First-principles data

Compound & Space group & System & Functional & Electronic density of states near the Fermi level (within about 0.4 eV) [states/eV per atom] \\
\hline
AgCaPt$_{4}$ & F$\bar{4}$3m, No. 216 & neutral Ag-on-Pt antisite (Ag$_\text{Pt}$), 24-atom cell & BLYP & 0.552 \\